Simulation summary

Formula; Symmetry; System; Method; Remark; Result
NbRhPtCu; I-4m2; (100) surface, 3.9 Å film; r2SCAN+D3(BJ)+SOC; -; density of states within about 0.2 eV of the Fermi level 0.477 states/eV per atom
(11-20)-oriented Ti2InN surface; R3m; 6.1-Å-thick slab; LDA; -; density of states within about 0.2 eV of the Fermi level 0.690 states/eV per atom
TaNi4P2; P42/mnm; (001) surface, 8.7 Å film; r²SCAN; -; density of states within about 0.2 eV of the Fermi level 0.688 states/eV per atom
Mg2Zn2Al; -; slab cut parallel to the (100) plane, slab thickness of about 13 Å, indexed in the ordered cell, Mg atoms nearest the surface replaced with Pb; r²SCAN; doubtful; density of states within about 0.2 eV of the Fermi level 0.375 states/eV per atom
(100)-oriented FeCoNi3 surface; I4mm; 6.1-Å-thick slab; r²SCAN; -; "density of states within about 0.2 eV of the Fermi level 0.878 states/eV per atom; spin polarisation near the Fermi level -67.72 %; largest spin moment on one atom 3.177 μB"
Zr2Nb2C3; C2/m; (001) surface, 5.3 Å film; MS-PBEl; -; density of states within about 0.2 eV of the Fermi level 0.667 states/eV per atom
(001)-oriented Sc3MnC3 surface; Cmcm; 7.0-Å-thick slab; r²SCAN; -; density of states within about 0.2 eV of the Fermi level 0.520 states/eV per atom
(110)-oriented AgAuPdSn surface; F-43m; 13.8-Å-thick slab; BEEF-vdW; -; density of states within about 0.2 eV of the Fermi level 0.361 states/eV per atom
(11-20)-oriented Co3Pt2NiSi3 surface; P3m1; 7.6-Å-thick slab; r²SCAN; -; "density of states within about 0.2 eV of the Fermi level 0.503 states/eV per atom; spin polarisation near the Fermi level -5.05 %; largest spin moment on one atom 1.527 μB"
PdCu8; I4/mmm; (100) surface, 7.6 Å film; PBEsol; -; density of states within about 0.2 eV of the Fermi level 0.365 states/eV per atom
Sc2ZrNiAu2Al3; Amm2; -; r²SCAN; -; density of states within about 0.2 eV of the Fermi level 0.392 states/eV per atom
Ag6Cu; R-3m; -; WC; -; density of states within about 0.2 eV of the Fermi level 0.265 states/eV per atom
(100)-oriented TiV2Mn surface; Immm; 7.3-Å-thick slab; LDA; -; "density of states within about 0.2 eV of the Fermi level 0.973 states/eV per atom; spin polarisation near the Fermi level 12.18 %; largest spin moment on one atom 3.543 μB"
Mg4PtSi2; R-3m; -; MVS; -; density of states within about 0.2 eV of the Fermi level 0.346 states/eV per atom
Ti2GaGe3; -; slab cut parallel to the (010) plane, approximately 11 Å thick, indexed in the unit cell of the ordered structure; r²SCAN; -; density of states within about 0.2 eV of the Fermi level 0.600 states/eV per atom
(001)-oriented BaIrAs2 surface; Cmcm; 9.0-Å-thick slab; PBEsol; -; density of states within about 0.2 eV of the Fermi level 0.590 states/eV per atom